LiNbO2 in P63/mmc, Sb substituting for Li, 1 in 8 by MS0 (remark: doubtful: it includes the strain energy of another functional's geometry) => substitutional energy 8.53 eV
Ca4LuB3O10 in Cm, Ge_B center (site 2 of 2), substitution level 1/6 by r2SCAN => substitutional energy 5.05 eV
Ir3RhIn4 in I4/mmm, neutral Vac_Ir center (14-fold site), supercell size: 32 atoms by r2SCAN+SOC => DOS within ~0.4 eV of EF 0.439 states/eV per atom
TiNbRu2 in P4/mmm, (110)-oriented surface, 6.5 Å thick film by GAM => vacuum work function 4.30 eV
IrPdGe2 in Pmn21, (100) surface, 7.3 Å film by OFR2 => DOS within ~0.2 eV of EF 0.511 states/eV per atom
Sr2Zn3Ga4Si in P-4m2, neutral Vac_Zn center (5-fold site), supercell size: 30 atoms by HISS => DOS within ~0.4 eV of EF 0.290 states/eV per atom
AgCuO2 in P21/c, (010)-oriented surface, 6.5 Å thick film by r2SCAN+D4+SOC => E_vac − E_VBM 5.29 eV
Tl4Br3At in Cmmm, Cd substituting for Tl (next to 2 At and 4 Br), 1 in 16 by HSE06 (remark: doubtful: it includes the strain energy of another functional's geometry) => substitutional energy 1.37 eV
TiCoSi4 in R-3m, (11-20)-oriented surface, 5.4 Å thick film by LDA => DOS within ~0.2 eV of EF 0.607 states/eV per atom
TaFe2Al in P4/mmm, Zn_Al center, substitution level 1/8 by r2SCAN+rVV10 => substitutional energy 1.45 eV
Ta7Mo in I4/mmm by EAM (force field) => elastic tensor component C44 88.08 GPa, νH 0.338, longitudinal wave velocity of the polycrystalline aggregate 4.282 km s⁻¹, transverse elastic wave velocity in the polycrystal 2.117 km s⁻¹, θD^el 271.8 K
CuSbSnS4 in Imma, Hg substituting for Sb, 1 in 4 by PBEsol => DOS within ~0.4 eV of EF 0.265 states/eV per atom
Ge5Si2C in Cmm2, N_C center, substitution level 1/4 by HISS => DOS within ~0.4 eV of EF 0.085 states/eV per atom
Pd8Sn3Pb in Pm by PBEsol => average nearest-neighbor distance around Sn (CN = 10) 2.782 Å, average nearest-neighbor distance around Pb (CN = 10) 2.822 Å
FeCoNi in P4/mmm, (110)-oriented surface, 5.2 Å thick film by r2SCAN => DOS within ~0.2 eV of EF 0.762 states/eV per atom, spin polarisation near the Fermi level -60.35 %, largest atomic spin magnetic moment 3.179 μ_B
Y6MoO12 in R-3, Hf substituting for Y, 1 in 12 by mTASK (remark: doubtful: differences from other cells or methods may come from unequal k-meshes, smearings or other settings) => largest atomic spin magnetic moment 0.923 μ_B
MoPt5 in Cmmm, (100)-oriented surface, 7.8 Å thick film by r2SCAN => surface energy per unit area 2.21 J/m^2
Y2Rh3Au in R-3m, Pd substituting for Au, 1 in 4 by r2SCAN => DOS within ~0.4 eV of EF 0.731 states/eV per atom
CaZrV2O8 in I-4m2, (100)-oriented surface, 3.5 Å thick film by HSE06 => nearest-neighbor distance averaged over all atoms 1.777 Å, extent of the slab's atomic coordinates along the surface normal 2.549 Å, minimum distance between any two atoms 1.633 Å
Li2SrAg2P2 in R-3m, (10-11)-oriented surface, 11.0 Å thick film by MS-B86bl => calculated bandgap energy 0.51 eV
Y4CN in Imma, (110) surface, 10.0 Å film by r2SCAN+rVV10+SOC => DOS within ~0.2 eV of EF 0.740 states/eV per atom
Ti3CuAl2 in P2/m by HSE06 => DOS within ~0.4 eV of EF 0.623 states/eV per atom
CoAgCu2 in R3m, (11-20)-oriented surface, 6.5 Å thick film by r2SCAN => surface energy per unit area 1.38 J/m^2
CsNa2Bi in P-3m1, neutral Vac_Na center (11-fold site), pure-element reservoirs, 32-atom supercell by r2SCAN+SOC (remark: doubtful: it includes the strain energy of another functional's geometry) => formation energy E_f 1.20 eV
CdZn4SeTe4 in Imm2 by HSE06 => ΔEf -0.65 eV atom⁻¹
Y3Rh2Sn in P4/mmm, (101)-oriented surface, 9.7 Å thick film by mBEEF => vacuum work function 3.27 eV
Fe2Pt3 in Fdd2, (100)-oriented surface, 4.6 Å thick film by MEAM (force field) => surface energy per unit area 2.07 J/m^2
Ruddlesden-Popper K3Ni2F7, Sr_K center (9-fold site), substitution level 1/6 by AM05 (remark: not the ground state) => calculated E_gap (HOMO-LUMO) 0.000 eV
NaCaYF6 in P3 by PBEsol => cell length a 5.962 Å, lattice parameter c 3.526 Å
Sc3SeS2 in Immm, (001)-oriented surface, 16.7 Å thick film by LDA => vacuum work function 3.25 eV
CaPdCuGa in R3m, (11-20)-oriented surface, 12.8 Å thick film by r2SCAN => vacuum work function 3.87 eV
CdZn3S3Se in Pma2, Al substituting for Cd, 1 in 4 by r2SCAN+D3(BJ)+SOC (remark: doubtful: it includes the strain energy of another functional's geometry) => substitutional energy 0.67 eV